Computed values

Pb₂SSe(112̄0) surface (No. 166), slab thickness = 4.3 Å by revPBE (remark: doubtful: it includes the strain energy of another functional's geometry) -> surface energy per unit area 0.1 J/m²
TiIrO4 (Cmmm), (100) surface, 6.4 Å film by LDA -> surface energy per unit area 1.5 J/m²
ZrTi₃(0001) surface (No. 194), slab thickness = 7.0 Å by GGA-PBEsol -> surface energy per unit area 2.0 J/m²
α-Ga₂O₃(0001) surface (No. 167), slab thickness = 11.2 Å by r²SCAN -> surface energy per unit area 1.3 J/m²
zinc-blende HgSe (F-43m), (110) surface, 6.6 Å film by MACE-MPA-0 (machine-learned potential) -> surface energy per unit area 0.1 J/m²
CuPt-ordered Ga₂PAs(112̄0) surface (No. 160), slab thickness = 3.9 Å by PET-MAD-S 1.6 (machine-learned potential) -> surface energy per unit area 0.6 J/m²
CsAgF3 (I4/mcm), (100) surface, 6.3 Å film by WC (remark: doubtful: it includes the strain energy of another functional's geometry) -> surface energy per unit area 0.3 J/m²
Cd₂SSe(101̄0) surface (No. 186), slab thickness = 11.0 Å by PET-OMAD-S (machine-learned potential) -> surface energy per unit area 0.4 J/m²